Calculated properties

Crystal	Case	Functional	Remark	Result
amorphous HfO2 with 6.7 F per nm²	reaction F* + aniline → NHPh* + HF, 1.19 nm² cell, gas at 10 Pa	transition-state theory on HSE06-D3(BJ)//r2SCAN+rVV10	not checked against measurements; one patch of a glass that a learned potential made; the slab has a lower form	Arrhenius activation energy of desorption of the gaseous product (250 °C) 1.00 eV; log10 of the rate constant of desorption of the gaseous product in s⁻¹ (250 °C) 6.3
methylated a-SiO2 (SiOCH model) with 2.8 Si-CH3 and 1.4 OH per nm²	reaction O-H* + AlMe2(OiPr) → O-AlMe2* + iPrOH (AlMe2(OiPr) = isopropoxodimethylaluminium), 1.45 nm² cell, gas at 10 Pa	transition-state theory on HSE06-D3(BJ)//r2SCAN+rVV10	not checked against measurements; an upper limit; one patch of a glass that a learned potential made; the slab may have a lower form	Arrhenius activation energy of desorption of the gaseous product (250 °C) 1.31 eV; log10 of the rate constant of desorption of the gaseous product in s⁻¹ (250 °C) 5.4
Cu2O(100) with a bridging OH density of 5.6 nm⁻², as a model of the native oxide on Cu	reaction Ru(EtCp)2 → C14H17Ru* + H* (by C-H scission, and then H2O leaves to the gas; Ru(EtCp)2 = bis(ethylcyclopentadienyl)ruthenium) at a full inhibitor layer of (dimethylamino)trimethylsilane (bound by SiMe3(NMe2) + H* → SiC3H9* + C2H7N; 2.8 per nm²), 1.43 nm² cell, gas at 10 Pa	transition-state theory on HSE06-D3(BJ)//r2SCAN+rVV10	not checked against measurements; a surface atom is drawn up, over an unknown barrier; with estimated vibrations	Arrhenius activation energy of desorption of the gaseous product (250 °C) 1.31 eV; log10 of the rate constant of desorption of the gaseous product in s⁻¹ (250 °C) 3.8
wurtzite-type CoO(0001) surface with a bridging OH coverage of 5.7 nm⁻² (model of the native oxide of Co)	reaction O-H* + MoO2Cl2 → O-MoO2Cl* + HCl at a full inhibitor layer of acetic acid (bound by AcOH + OH* → C2H3O2* + H2O; 5.7 per nm²), less one molecule per cell,, 1.40 nm² cell, gas at 10 Pa	transition-state theory on r2SCAN+rVV10	not checked against measurements; with estimated vibrations	Arrhenius activation energy of desorption of the gaseous product (400 °C) 0.46 eV; log10 of the prefactor of desorption of the gaseous product in s⁻¹ (400 °C) 15.0; log10 of the rate constant of desorption of the gaseous product in s⁻¹ (400 °C) 11.6
hydroxylated (-111) surface of monoclinic ZrO2, with 4.5 bridging OH groups per nm²	reaction [C4H11O3P]* + Ru(tmm)(CO)3 → [C4H11O3P]Ru(tmm)(CO)2* + CO (Ru(tmm)(CO)3 = tricarbonyl(trimethylenemethane)ruthenium) at a full inhibitor layer of butylphosphonic acid (bound by BuPO3H2 + OH* → PC4H10O3* + H2O; 4.5 per nm²), 1.33 nm² cell, gas at 10 Pa	transition-state theory on optB88-vdW//r2SCAN+rVV10	not checked against measurements; the reference layer relaxed to a lower form; the separated products may be too high; with estimated vibrations	Arrhenius activation energy of desorption of the gaseous product (250 °C) 0.53 eV; log10 of the rate constant of desorption of the gaseous product in s⁻¹ (250 °C) 7.0
F/NH-terminated amorphous Si3N4 (4.3 F nm⁻², 4.3 NH nm⁻²)	reaction F* + BuSH → SBu* + HF (BuSH = butanethiol), 1.16 nm² cell, gas at 10 Pa	transition-state theory on rev-vdW-DF2//r2SCAN+rVV10	not checked against measurements; its edge-sharing tetrahedra may be unusually reactive; one patch of a glass that a learned potential made; the slab has a lower form	Arrhenius activation energy of desorption of the gaseous product (250 °C) 0.32 eV; log10 of the rate constant of desorption of the gaseous product in s⁻¹ (250 °C) 11.9
a-Al2O3 (7.2 OH/nm²)	reaction O-H* + HfCpCl3 → O-Hf(C5H5)Cl2* + HCl (HfCpCl3 = trichloro(cyclopentadienyl)hafnium), 1.11 nm² cell, gas at 10 Pa	transition-state theory on optB88-vdW//r2SCAN+rVV10	not checked against measurements; one patch of a glass that a learned potential made; other bonds change too; the slab has a lower form; with estimated vibrations	Arrhenius activation energy of desorption of the gaseous product (250 °C) 0.52 eV; log10 of the rate constant of desorption of the gaseous product in s⁻¹ (250 °C) 10.3
amorphous Ta2O5 with 4.7 OH per nm²	reaction [C4H12NSi]* + Ru(tmm)(CO)3 → [C4H12NSi]Ru(tmm)(CO)2* + CO (Ru(tmm)(CO)3 = tricarbonyl(trimethylenemethane)ruthenium) at a full inhibitor layer of bis(dimethylamino)dimethylsilane (bound by SiMe2(NMe2)2 + H* → SiC4H12N* + C2H7N; 3.1 per nm²), 1.27 nm² cell, gas at 10 Pa	transition-state theory on optB88-vdW//r2SCAN+rVV10	not checked against measurements; one patch of a glass that a learned potential made; the slab has a lower form; with estimated vibrations	Arrhenius activation energy of desorption of the gaseous product (250 °C) 0.28 eV; log10 of the rate constant of desorption of the gaseous product in s⁻¹ (250 °C) 11.4
amorphous TiO2 with 4.1 OH per nm²	reaction O-H* + HfCp(OMe)3 → O-Hf(C5H5)(OMe)2* + MeOH (HfCp(OMe)3 = (cyclopentadienyl)trimethoxohafnium), 1.46 nm² cell, gas at 10 Pa	transition-state theory on ωB97M-V//r2SCAN+rVV10	not checked against measurements; one patch of a glass that a learned potential made; with estimated vibrations	Arrhenius activation energy of desorption of the gaseous product (250 °C) 1.39 eV; log10 of the rate constant of desorption of the gaseous product in s⁻¹ (250 °C) 5.0
a-Si2N2O (NH2: 1.7 nm⁻², OH: 3.4 nm⁻², NH: 3.4 nm⁻²)	reaction N-H* + GeCl4 → N-GeCl3* + HCl, 1.18 nm² cell, gas at 10 Pa	transition-state theory on rev-vdW-DF2//r2SCAN+rVV10	not checked against measurements; its edge-sharing tetrahedra may be unusually reactive; one patch of a glass that a learned potential made; the slab has a lower form	Arrhenius activation energy of desorption of the gaseous product (250 °C) 0.31 eV; log10 of the rate constant of desorption of the gaseous product in s⁻¹ (250 °C) 12.1
clean tungsten (110) surface	reaction C4H9* + H2 → C4H10 + H* at a full inhibitor layer of butanethiol (bound by BuSH → C4H9* + S* + ½ H2; 2.7 per nm²), 1.48 nm² cell, gas at 10 Pa	transition-state theory on r2SCAN+rVV10	this method missed its lab check on layers' densities and losses	Arrhenius activation energy of desorption of the gaseous product (250 °C) 0.47 eV; log10 of the prefactor of desorption of the gaseous product in s⁻¹ (250 °C) 15.6; log10 of the rate constant of desorption of the gaseous product in s⁻¹ (250 °C) 11.1
amorphous WO3 slab with a surface OH density of 4.1 per nm², modeling the native oxide on tungsten	reaction [C4H12NSi]H* + Hf(NMe2)4 → [C4H12NSi]Hf(NMe2)3* + HNMe2 (Hf(NMe2)4 = tetrakis(dimethylamido)hafnium) at a full inhibitor layer of bis(dimethylamino)dimethylsilane (bound by SiMe2(NMe2)2 + 2 H* → SiC4H13N* + C2H7N; 2.0 per nm²), 1.46 nm² cell, gas at 10 Pa	transition-state theory on r2SCAN+rVV10	not checked against measurements; one patch of a glass that a learned potential made; other bonds change too; the reference layer relaxed to a lower form; with estimated vibrations	Arrhenius activation energy of desorption of the gaseous product (250 °C) 0.80 eV; log10 of the prefactor of desorption of the gaseous product in s⁻¹ (250 °C) 17.2; log10 of the rate constant of desorption of the gaseous product in s⁻¹ (250 °C) 9.5